DFT results

Compound; Space group; System; Functional; Remark; Result
wurtzite GaN with Y on 16.7% of the cation sites; -; (0001) film at +1% biaxial strain, one quasi-random Ga40Y8N48 cell, single domain; DFT-PBEsol; the same calculation in r2SCAN+rVV10 missed its lab check; effective piezoelectric coefficient d33,f of a clamped film along the film normal 6.24 pm/V
reaction CoCp(CO)2* + O* → CoCp(CO)* + CO2* on Co(0001); -; -; RPBE//rev-vdW-DF2; only an estimate, as no saddle converged; activation energy relative to the separately adsorbed reactants 0.63 eV
Mo; Im-3m; Al on Mo's site; PBEsol on r2SCAN geometries; not checked against measurements; dissolution energy of Al, referenced to bulk Al -0.61 eV
the reaction AlHI2* → AlHI* + I* on Cu(111); -; -; optB88-vdW//rev-vdW-DF2; "this method puts whole depositions too far uphill; an adsorbate has partly split"; reaction energy with each species adsorbed separately 0.04 eV
quartz (SiO2); P3_221; Ge in an interstitial position, lowest-energy state along the hop path; DFT-HSE06; not checked against measurements; "lowest principal value of the defect elastic dipole, q = +2, Fermi energy at the valence-band maximum (expansion positive) -1.7 eV; intermediate principal value of the elastic dipole tensor (positive = expansive) for charge state +2, Fermi level at the VBM 1.1 eV; largest elastic dipole eigenvalue at charge +2, Fermi energy at the valence-band maximum (positive if the lattice expands) 6.8 eV"
rearranged model of F-containing a-HfO2 with HF adsorbed at an areal density of 1.7 nm⁻²; -; removal of one surface atom as H2O(g), 1.20 nm^2 surface supercell; HSE06//r2SCAN+rVV10; "not checked against measurements; a rebuilt layer, which a real surface needn't reach; an upper bound; one patch of a glass that a learned potential made"; energy of removal at the most favourable site found, using surface ligands where any are needed 1.11 eV
V_O in amorphous In-Ga-Zn-O (In:Ga:Zn = 1:3:2 at. ratio); -; 168-atom supercell, sample 5, EF at the CBM, referenced to ½O2; DFT-HSE06; "a learned potential made the glass; not checked against measurements"; combined formation (lowest) and long-range migration energy, E_f + Eb, in the +2 charge state 4.51 eV
ZnInGaO4; R3m; As-for-Ga substitution, ordered approximant, 1e20 defects/cc, each with charge +2, excl. free-carrier scattering, directional avg.; HSE06 (partly with r2SCAN force constants) + T-matrix and Boltzmann transport; "the same calculation in r2SCAN missed its lab check on dopants that give free carriers; the real, disordered material conducts heat much less well"; LTC at 300 K with the defect modelled solely by its mass difference ΔM 25.4 W/m·K
gaseous GeH3(CF3)⁺; -; doublet, cation of: (trifluoromethyl)germane; ωB97X-D3(BJ); -; "zero point energy (ZPE) 1.002 eV; minimum harmonic frequency ω_min 69 cm⁻¹; highest ν_harm 2283 cm⁻¹"
the gas-phase dissociation InHBr2 → InBr2 + H; -; -; r2SCAN-D4//ωB97X-D3(BJ); not checked against measurements; BDE at 0 K 2.65 eV
anatase TiO2 with 1 Si for Ti in 16 formula units; -; stress-free, space group P-4m2, the ideal anatase cell's axes a ≤ b; PBEsol on r2SCAN+rVV10 geometries; this method missed its lab check; "a-axis high-frequency permittivity ε∞ 6.65; bb component of the electronic dielectric tensor 6.65; clamped-ion dielectric constant in the c direction 6.15"
CaF2-type NiSi2; -; Cr-for-Ni substitution; DFT-PBEsol; not checked against measurements; "relaxation volume -2.7 Å³; biaxial strain coefficient of the formation energy, (001) plane, tensile strain positive 15 meV/%; strain derivative of the defect formation energy under uniaxial tension along [100] 4 meV/%"
aqueous half-reaction [Cu(C5H5N)(H2O)4]²⁺ + e⁻ ⇌ [Cu(C5H5N)(H2O)2]⁺ + 2 H2O; -; ligand, in any protonation state: pyridine; r2SCAN-D4/SMD//B3LYP-D4 with 12 explicit outer waters; the method's mean absolute error on like measurements is 0.30 V; standard reduction potential vs. SHE 0.04 V
IrSi; Pnma; (011) surface, outer planes as cut: Si2/Si2/Ir2/Ir2 at depths of 0.0/1.1/1.9/2.1 Å, axes: 5.6 × 3.3 × 6.3 Å; rev-vdW-DF2; not checked against measurements; "γ_surf (at mid-range chemical potentials) 2.36 J/m²; γ_surf (Si-poor limit) 2.67 J/m²; γ_surf (Si-rich limit) 2.05 J/m²"
the gas-phase dissociative electron attachment e⁻ + ZrFCl2 → ZrFCl⁻ + Cl; -; -; CCSD(T)//ωB97X-D3(BJ); "not checked against measurements; a ground state's spin is unsure"; minimum energy thermochemically required for the reaction at 0 K 3.94 eV
the reaction (CH3)3CNH2* → (CH3)3CNH* + H* on Mo/Si-terminated tetragonal MoSi2(110); -; -; harmonic transition-state theory on rev-vdW-DF2; this method missed its lab check on barriers; "log10 of the rate constant of the forward reaction in s⁻¹ at 200 °C 0.2; log10 of the rate constant of the forward reaction in s⁻¹ at 300 °C 2.4; log10 of the rate constant of the forward reaction in s⁻¹ at 400 °C 3.9; base-10 logarithm of the per-site reverse rate constant in s⁻¹ at 300 °C and unit coverages 2.6; log10 of the reactive uptake coefficient per gas-surface collision at T = 300 °C -3.5"
gas-phase dissociation Mo(iPrCp)⁻ → Mo⁻ + iPrCp; -; -; ωB97M-V//ωB97X-D3(BJ); not checked against measurements; reaction energy for dissociation at 0 K 2.64 eV
initially clean wurtzite ZnO(10-10) surface after adsorption of 3.0 HCl molecules per nm²; -; 1.34 nm^2 surface supercell; r2SCAN+rVV10; from a provisional projection; "mean ICOHP per H-O bond, added H with 1 O neighbors -9.26 eV; ICOBI bond index of the H–O bonds, averaged over added H with O coordination number 1 0.77"
one Ca atom on a free-standing graphene membrane with a N-substituted one-ring nanopore (6 C atoms missing, 6 rim atoms replaced by N); -; -; HSE06+rVV10 on r2SCAN+rVV10 geometries; the same calculation in r2SCAN+rVV10 missed its lab check; "E_sheet + E_free atom − E_sheet+atom at the most stable site 6.91 eV; lowest-energy-site energy with respect to an adatom on the pristine monolayer -6.01 eV"
amorphous In-Ga-Zn oxide (In:Ga:Zn = 1:2:1); -; "O atom (bonded to 1 In and 3 Zn; 3.43 Å from the defect) at an O vacancy (charge +2; the missing O was bonded to 2 Ga and 1 Zn; nearest metals Zn at 2.2 Å, Ga at 2.3 Å, Ga at 2.3 Å, Ga at 3.0 Å and Ga at 3.2 Å)"; DFT-r2SCAN; "such values missed their lab check; a learned potential made the glass"; "nuclear quadrupole coupling constant C_Q of ¹⁷O 1.45 MHz; asymmetry parameter η of the electric field gradient tensor 0.29"
wurtzite GaN co-doped with Sr (8.33% of cation sites) and Si (8.33% of cation sites); -; cell and ions relaxed to zero stress, one Ga40Sr4Si4N48 SQS cell, single ferroelectric domain; r2SCAN+rVV10; -; "piezoelectric tensor component e33 at fixed internal coordinates -0.82 C/m²; relaxed-ion minus clamped-ion piezoelectric constant e33 1.82 C/m²; clamped-ion elastic constant C33 425 GPa"
4H-SiC; P63mc; interstitial Ta, net spin 1 μB at charge +2 and 0 μB at charge +1; HISS; such values missed their lab check; "ΔE_rel at q = +2, initial geometry q = +1 0.36 eV; Huang–Rhys factor in charge state +2, starting from the geometry of charge state +1 8.8; effective vibrational quantum ħΩ at charge +2 along the generalized coordinate Q between charge states +2 and +1 33 meV; ΔE_rel at q = +1, initial geometry q = +2 0.36 eV; Huang–Rhys factor in charge state +1, starting from the geometry of charge state +2 8.6; effective vibrational quantum ħΩ at charge +1 along the generalized coordinate Q between charge states +2 and +1 34 meV"
elementary step RuO4* + * → RuO3* + O* on RuAl(100) with Al termination; -; -; optB88-vdW//rev-vdW-DF2; "the same calculation in rev-vdW-DF2 missed its lab check; the barrier may be too low, as DFT didn't follow the whole path"; transition-state energy relative to the gas-phase reactant -7.58 eV
amorphous Si2N2O with surface concentrations [NH2] = 1.7 nm⁻², [OH] = 3.4 nm⁻² and [NH] = 3.4 nm⁻²; -; "etch step (*NH)(*O)SiF2 + HCl(g) → (*O)SiClF2···*NH2 (HCl adding across the Si-N back bond; once the site has reacted with 1 HF), Si–F = 1.58/1.60 Å, Si–O = 1.62 Å and Si–N = 1.68 Å at the reacting Si before the step, 1.18 nm² supercell"; HSE06-D3(BJ)//r2SCAN+rVV10; "one patch of a glass that a learned potential made; one site of one small amorphous model; other bonds change too; the saddle covers only a later part of the step; the surface is metastable, as it has a lower form"; calculated thin-slab bandgap (transition state, surface states included) 5.16 eV